Computed values

formula  method  energy relative to the starting structure [eV]
Si: silicon with 2 C, 1 N and 1 H added, and 1 Si removed, structure 0039e0  r2SCAN  -4.45